r²SCAN gives an O atom (bonded to 1 In, 1 Ga and 1 Zn; 3.96 Å from the defect) at an O vacancy holding one H (charge +1; as H on metal; the missing O was bonded to 1 In, 1 Ga and 1 Zn; nearest metals Zn at 1.8 Å, In at 2.0 Å, Ga at 2.8 Å, Zn at 3.0 Å and Zn at 3.3 Å) in a-InGaZnO4 (low density, 5.24 g/cc) (remark: not checked against measurements; a learned potential made the glass; the structure isn't a minimum in HSE06; without the cell's charged background, about 0.2 eV higher per unit of positive charge; with the core hole its sign may differ) an initial-state O 1s core-level shift (CLS) from the mean O binding energy in the defect-free film of -0.11 eV and an initial-state O 1s core-level binding energy shift relative to the same atom in the defect-free structure of 0.00 eV.

transition-state theory on r²SCAN+rVV10 predicts that the reaction O-H* + HfCp(OMe)3 → O-Hf(C5H5)(OMe)2* + MeOH (HfCp(OMe)3 = (cyclopentadienyl)trimethoxohafnium) at a full inhibitor layer of (dimethylamino)trimethylsilane (bound by SiMe3(NMe2) + H* → SiC3H9* + C2H7N; 2.8 per nm²), less one molecule per cell, on amorphous SiO2 with 4.1 OH per nm² (1.45 nm² cell, gas at 10 Pa) (remark: not checked against measurements; one patch of a glass that a learned potential made; the slab has a lower form; with estimated vibrations) has a log10 of the desorption rate constant of the gaseous product in s⁻¹ at 250 °C of 11.6 and a base-10 logarithm of the reactive sticking coefficient, 250 °C of -3.0.